DFT results

Calculations on HfSnS<sub>4</sub>(110) surface (Imma, no. 74) (film 7.8 angstroms in thickness) with DFT-LDA yield a calculated direct gap E<sub>g</sub>,dir of 0.767 eV. Calculations on Ru<sub>2</sub>Si (Pnma, no. 62) with GGA-PBEsol yield a formation energy from the elements of -0.43 eV atom⁻¹. With MACE-MPA-0+D3(BJ) (machine-learned potential), we obtain for ferroelectric orthorhombic zirconium(IV) oxide a formation energy from the elements of -3.58 eV atom⁻¹. Experiment gives ZrO2 (phase not stated) a formation enthalpy of -258.2 kcal/mol (298 K). With vdW-DF-C09, we obtain for an isolated sheet of yttrium oxide iodide (P4/nmm, no. 129) (layer count 2) a cleavage energy of 0.34 J/m². With GGA-PBEsol, we obtain for Co<sub>3</sub>Ge<sub>2</sub>(11-20) surface (P-6m2, no. 187) (film 5.8 angstroms in thickness) a surface energy of 1.73 J/m². Calculations on La<sub>3</sub>In (Fm-3m, no. 225) with r²SCAN+rVV10 yield an electronic DOS in a window of about ±0.4 eV centered on the Fermi energy of 1.639 states/eV per atom. With GGA-PBEsol, we obtain for an isolated sheet of Nb<sub>4</sub>Se<sub>5</sub>S<sub>3</sub> an E<sub>vac</sub> − E<sub>F</sub> of 5.75 eV. Calculations on a vanadium-for-Mo substitution (next to 6 S) in MoSSe (P-6m2, no. 187) (substituted fraction x = 1/8) with r²SCAN+D3(BJ) yield a substitution energy of -0.11 eV.